Compound & System & Functional & Emission width at 300 K (hole capture at charge +2) [eV] \\
\hline
4H-SiC & point defect Cl_C, 2b site, CN = 4 (Si), d_avg = 1.88 Å & hybrid DFT (HSE06) & 0.45 \\